manganese diboride (P6/mmm), neutral vacant B site, in the boron-rich limit, using a cell of 24 atoms
functional: PBE
remark: doubtful: it includes the strain energy of another functional's geometry
formation energy: 0.50 eV

Ir2P (Fm-3m), (111) surface, 9.7 Å film
functional: PBE
WF: 4.95 eV

potassium antimonide (P6$_{3}$/mmc), (0001)-oriented surface, 21.4 Å thick film
functional: LDA
electron affinity χ: 2.12 eV
experiment: K3Sb (hexagonal, P63/mmc): electron affinity 1.6 eV (n-type photocathode)

CuAuSn, (001) film, about 13 Å thick
functional: PBE
lattice parameter a: 4.167 angstrom
mean distance to the closest neighbouring atom: 2.756 angstrom
z$_{max}$ − z$_{min}$ of the atomic positions: 10.61 angstrom

HfZrTiGeO$_{8}$ (P222)
functional: r2SCAN
remark: doubtful
orientationally averaged effective hole mass (harmonic average): 2.731 m_0

Al$_{8}$Sb$_{3}$As$_{3}$Bi$_{2}$ (Fmm2)
functional: mBJ
electron band mass: 0.12 m_0

TiZrO4 (P4/nbm)
functional: PBE
average volume per atom: 10.7 Å^3/atom

ordered MoS$_{0.5}$Se$_{1.5}$ (P$\bar{6}$m2), I substituting for Se (site 1 of 3), 5.56% I substitution
functional: LDA
remark: doubtful
net spin magnetic moment per cell: 0.000 μB
largest local magnetic moment (spin contribution): 0.000 μB

Ni$_{6}$In$_{2}$BiSb (P2)
functional: LDA
DOS near E$_{F}$ (about ±0.4 eV): 0.602 states/eV per atom

LiBeP (P4/nmm), (100) surface, 5.4 Å film
functional: PBE+D3(BJ)
E$_{vac}$ − E$_{VBM}$: 4.49 eV

Ba$_{3}$CdGe$_{4}$Si (Cm)
functional: PET-MAD-S 1.6 (machine-learned potential)
average volume per atom: 27.4 Å^3/atom

Janus PtSSe, atomically thin sheet, number of layers: 1
functional: r2SCAN
remark: doubtful
E$_{vac}$ − E$_{VBM}$: 6.63 eV